DFT results

Within r2SCAN+rVV10//rev-vdW-DF2, the elementary step Si₃H₈* → SiH₃SiH₂* + SiH₃* over the Si termination of NbSi₂(10-12) covered by an additional 13.7 Si atoms per nm² (1.53 nm² surface supercell) (remark: not checked against measurements; the layer has a lower arrangement that the search missed) is found to have a ΔE of reaction with adsorbates at infinite separation of -1.26 eV.

Within optB88-vdW//rev-vdW-DF2, the surface reaction cyclo[CCCH₂CH₂CH(O)CCHCH](a) → CHCHCCH(O)CH₂CH₂CC(a) on the Ir(100) facet (remark: not checked against measurements) is found to have a ΔE of reaction with adsorbates at infinite separation of -0.91 eV.

Within r2SCAN+rVV10, the reaction Ta-O + H2S → Ta-SH + H-O of one molecule with one Ta-O bond in amorphous phase of Ta₂O₅ (breaking one 1.84 Å bond, chosen for its low saddle-point energy, between an attacked Ta with 6 O ligands and a leaving O linking 2 Ta at an angle of 141°) (remark: this method missed its lab check on reaction energies; a learned potential made the glass; other bonds change too; the search is unsure in glasses with a metal; the attacked bond doesn't fully break) is found to have an energy of the product minus that of the free molecule plus the empty glass of 0.48 eV.

Within ωB97M-V//r2SCAN+rVV10, the ligand transfer F* + HCOOH → HCOO* + HF, which hands HCOO to a top Li atom (originally bonded to 5 F) on (100) surface of LiF (surface unit cell of 1.18 nm²) (remark: not checked against measurements; the ligand ends on another atom) is found to have a reaction energy from the separated reactants to the separated products of 0.58 eV.

Within rev-vdW-DF2 on r2SCAN+rVV10 geometries, the reaction Zr-O + NH3 → Zr-NH2 + H-O of one molecule with one Zr-O bond in amorphous phase of Zr₂Al₂O₇ (reacting bond 2.03 Å long, chosen for low transition-state and product energies, attacked atom Zr bonded to 7 O, leaving atom O bonded to 1 Al and 2 Zr, angles 104° and 129° to the bond) (remark: the same calculation in r2SCAN+rVV10 missed its lab check on reaction energies; a learned potential made the glass; other bonds change too; the search is unsure in glasses with a metal; the attacked bond doesn't fully break) is found to have an energy of the product minus that of the free molecule plus the empty glass of 0.78 eV.

Within r2SCAN+rVV10//rev-vdW-DF2, dissociation of adsorbed SiCl₂ into SiCl* and Cl* on Si-terminated Mo₅Si₃(110) (remark: not checked against measurements) is found to have a ΔE of reaction with adsorbates at infinite separation of -0.36 eV.

The etch step (*Si)SiCl3 + *Si-Cl → *Si-*Si + SiCl4(g), where the two that stay were already bonded before the step (SiCl4 leaving, with a neighbour's Cl; once the site has reacted with 2 Cl2; Ge in place of one of the site's Si neighbours) on Si(100)-(2×1), with one Cl on each dimer atom (1.18 nm² cell) was studied in HSE06-D3(BJ)//r2SCAN+rVV10 (remark: not checked against measurements; includes the strain of a crowded layer; the atom is taken from another neighbour than the equation's), where its energy change of the step to separated products, at the best site found equals -1.12 eV.

The reaction SiCl3* → SiCl2* + Cl* (further dissociation; following Si2Cl6 → SiCl3* + SiCl3*; the grafted Si is bonded to one N of the surface; SiCl3 = trichlorosilyl) on bare beta-Si₃N₄(0001) (surface cell area 1.50 nm²) was studied in ωB97M-V//r2SCAN+rVV10 (remark: not checked against measurements; the starting surface has a lower form), where its reaction energy to the product, at the best site found equals -0.63 eV.

The reaction Si-O + HBr → Si-Br + H-O of one molecule with one Si-O bond in amorphous phase of Hf₂Si₂O₅N₂ (breaking one 1.64 Å bond, chosen for its low saddle-point energy, between an attacked Si with 4 O ligands and a leaving O linking 2 Si at an angle of 135°) was studied in rev-vdW-DF2 on r2SCAN+rVV10 geometries (remark: the same calculation in r2SCAN+rVV10 missed its lab check on reaction energies; a learned potential made the glass; other bonds change too; the search is unsure in glasses with a metal; the molecule splits at another bond first), where its energy of the product minus that of the free molecule plus the empty glass equals 0.86 eV.

the reaction CH2CH* → CH2C* + H* on Rh(100) was studied in optB88-vdW//rev-vdW-DF2 (remark: not checked against measurements), where its ΔE of reaction with adsorbates at infinite separation equals -0.32 eV.

Within r2SCAN+rVV10//rev-vdW-DF2, the reaction Cu(hfac)2* + H* → Cu(hfac)* + Hhfac* on Al/Cu-terminated θ-CuAl2(101) (Hhfac: hexafluoroacetylacetone (enol), hfac: hexafluoroacetylacetonate) (remark: this method puts whole depositions too far uphill; a bond is so stretched that an adsorbate may be little more than its pieces) is found to have a ΔE of reaction with adsorbates at infinite separation of -1.08 eV.

the reaction HfH(cyclo[CCHCHCHCH])(NH)* → Hf(cyclo[CCHCHCHCH])(NH)* + H* on Hf/N-terminated HfN(100) was studied in r2SCAN+rVV10//rev-vdW-DF2 (remark: this method puts whole depositions too far uphill), where its ΔE of reaction with adsorbates at infinite separation equals 0.86 eV.

Within RPBE//rev-vdW-DF2, the reaction SiH2I2* → SiHI2* + H* on Si-terminated MnP-type RhSi(011) (axes b < a < c) precovered with 4.4 CH2CHCH2 per nm² (1.58 nm² cell) (remark: not checked against measurements; the layer rearranges into a higher form than its reference, and a lower one may exist) is found to have a ΔE of reaction with adsorbates at infinite separation of 0.41 eV.

The ligand transfer F* + SiCl4 → Cl* + SiFCl3, which hands Cl to a top Ga atom (originally bonded to 5 F; already with 2 Cl in place of as many F) on fivefold-coordinated site on GaF₃(01-12) (surface unit cell of 2.01 nm²) was studied in RPBE//r2SCAN+rVV10 (remark: not checked against measurements; other bonds change too; the ligand ends on another atom), where its reaction energy from the separated reactants to the separated products equals -0.70 eV and its energy to desorb the gaseous product equals -0.91 eV.

the reaction Ta((CH3)3CN)(N(CH3)2)2(NH)* + H* → Ta((CH3)3CN)(N(CH3)2)(NH)* + HN(CH3)2* on N-terminated ε-TaN(10-11) was studied in rev-vdW-DF2 (remark: this method puts whole depositions too far uphill), where its ΔE of reaction with adsorbates at infinite separation equals -0.42 eV.

The reaction Si-O + H2S → Si-SH + H-O of one molecule with one Si-O bond in amorphous phase of HfSiO₄ (a single typical 1.62 Å bond between the attacked Si (bound to 4 O) and the leaving O (bound to 2 Si, bond angle 138°)) was studied in r2SCAN on r2SCAN+rVV10 geometries (remark: the same calculation in r2SCAN+rVV10 missed its lab check on reaction energies; a learned potential made the glass; other bonds change too; the search is unsure in glasses with a metal), where its energy of the product minus that of the free molecule plus the empty glass equals 1.28 eV.

Within optB88-vdW//rev-vdW-DF2, the reaction Si3H8* → SiH3SiHSiH3* + H* on Si-terminated PtSi(011) (axes b < a < c) precovered with 6.3 Cl per nm² (1.58 nm² cell) (remark: not checked against measurements; the surface itself rearranges) is found to have a ΔE of reaction with adsorbates at infinite separation of 0.27 eV.

Within r2SCAN+rVV10//rev-vdW-DF2, cyclo[C(CH₂CH₃)(SiI₃)CHCHCHCH]* → EtCp* + SiI₃* on Co/Si-terminated CoSi₂(110) (remark: not checked against measurements) is found to have a ΔE of reaction with adsorbates at infinite separation of -1.95 eV.

Within RPBE//rev-vdW-DF2, the reaction ScBr2* → ScBr* + Br* on Sc/Si-terminated ScSi(010) (axes c < a < b) (remark: this method puts whole depositions too far uphill) is found to have a ΔE of reaction with adsorbates at infinite separation of 0.68 eV.

HI(ads) → H(ads) + I(ads) over Ru(0001) at 2.9 nm⁻² PF₃ precoverage (1.02 nm² surface supercell) was studied in optB88-vdW//rev-vdW-DF2 (remark: not checked against measurements), where its ΔE of reaction with adsorbates at infinite separation equals -2.07 eV.

The reaction Nb-O + H2S → Nb-SH + H-O of one molecule with one Nb-O bond in amorphous phase of Nb₂O₅ (for cleavage of one 3.39 Å bond selected for a low transition-state energy, where the attacked Nb has 5 O neighbors and the departing O has 2 Nb neighbors, with angles of 113° and 134° to the bond at that O) was studied in r2SCAN+rVV10 (remark: this method missed its lab check on reaction energies; a learned potential made the glass; other bonds change too; the search is unsure in glasses with a metal; the attacked bond doesn't fully break; counted from a lower form of the glass), where its energy of the product minus that of the free molecule plus the empty glass equals -0.62 eV.

dissociation of adsorbed CH₃N into CH₃* and N* on Al-terminated NiAl(100) was studied in optB88-vdW//rev-vdW-DF2 (remark: not checked against measurements), where its ΔE of reaction with adsorbates at infinite separation equals -0.91 eV.

Within rev-vdW-DF2, *Al(CH₃)₃ decomposition to *Al(CH₃)₂ + *CH₃ over the Al-terminated (100) facet of RuAl already covered by 5.6 Cl adatoms per nm² (1.07 nm² surface supercell) (remark: this method puts whole depositions too far uphill; the search may have missed a lower arrangement of the layer) is found to have a ΔE of reaction with adsorbates at infinite separation of -0.14 eV.

Within r2SCAN+rVV10, the reaction O-H* + Ti(OEt)4 → O-Ti(OEt)3* + EtOH (first ligand exchange) on hydroxylated anatase TiO₂(001) surface with a terminal OH density of 4.7 nm⁻² (surface cell area 1.28 nm²) (remark: not checked against measurements; the path is probably at a poor site) is found to have an energy of the adsorbed products relative to the separated reactants, before desorption of -1.59 eV.

The etch step *OH + *OH → *O + H2O(g) (H2O forming from OH and a neighbouring OH; once the site has reacted with 2 HF) on bare C-type (bixbyite) In₂O₃(111) (1.78 nm² supercell) was studied in r2SCAN+rVV10 (remark: not checked against measurements; the initial surface may have a lower form; the product is barely a minimum), where its reaction energy to the adsorbed final state, before desorption equals 1.50 eV.

Within r2SCAN+rVV10, the reaction O-H* + AlCl3 → O-AlCl2* + HCl (first ligand exchange) on hydroxylated α-phase Al₂O₃(0001) at 5.1 terminal plus 5.1 bridging OH per nm² (1.37 nm² surface cell) (remark: not checked against measurements) is found to have a reaction energy from separated reactants to separated products of -1.49 eV.

The reaction Al-N + H2S → Al-SH + H-N of one molecule with one Al-N bond in amorphous phase of AlN (lowest among the bonds of this kind examined) was studied in r2SCAN on r2SCAN+rVV10 geometries (remark: the same calculation in r2SCAN+rVV10 missed its lab check on reaction energies; a learned potential made the glass; the search is unsure in glasses with a metal; the attacked bond doesn't fully break), where its energy of the product minus that of the free molecule plus the empty glass equals 0.68 eV.

Within rev-vdW-DF2, the reaction Pt(PF3)2* → Pt(PF3)* + PF3* on Pt(111) (remark: this method puts whole depositions too far uphill) is found to have a ΔE of reaction with adsorbates at infinite separation of -0.08 eV.

The reaction SiH2Cl* → SiHCl* + H* (decomposition of an adsorbed fragment; the group's H moves to a surface Si atom that is three or more bonds from its site, and its Si atom bonds to a surface Si atom that is two bonds from its site) at the two atoms of one dimer (Ge-SiH2Cl and Ge-Cl) on clean Si(001)-(2×1) apart from the reaction site (surface cell area 2.36 nm²) was studied in r2SCAN+rVV10 (remark: not checked against measurements; the reference surface relaxed to a lower form), where its reaction energy to the product, at the best site found equals -0.92 eV.

Within HSE06-D3(BJ)//r2SCAN+rVV10 with a ωB97M-V cluster correction, the reaction SnCl3* + H* → SnCl2* + HCl(g) (elimination from an adsorbed fragment; the group's Cl leaves with the other site's H) at the two atoms of one dimer (Ge-SnCl3 and Ge-H) on Ge(001)-(2×1) with all other surface sites capped by H (surface cell area 2.56 nm²) (remark: not checked against measurements; the path's product lies well above the lowest; the surface rearranged as it relaxed) is found to have a ΔE_rxn (separated products) of 2.25 eV, a surface reaction energy excluding product desorption of 2.01 eV and a desorption energy of the volatile product of 0.23 eV.

Within r2SCAN+rVV10, the ligand transfer F* + B(OCH3)3 → OCH3* + BF(OCH3)2, which hands OCH3 to a top Hf atom (originally bonded to 5 F and 3 O) on fluorinated monoclinic HfO2(-111), with 18.3 F per nm² (1.31 nm² cell) (remark: not checked against measurements; other bonds change too; the product has a lower form; the starting site has a lower form; the surface is metastable, as it has a lower form) is found to have a reaction energy from the separated reactants to the separated products of 0.09 eV and an energy to desorb the gaseous product of 0.62 eV.

dissociation of adsorbed CH₃C(CH₂)CH₂ into adsorbed CH₂CCH₂ and CH₃ on Al/Cu-terminated η2-CuAl(001) (axis setting b < c < a) was studied in optB88-vdW//rev-vdW-DF2 (remark: not checked against measurements), where its ΔE of reaction with adsorbates at infinite separation equals -0.14 eV.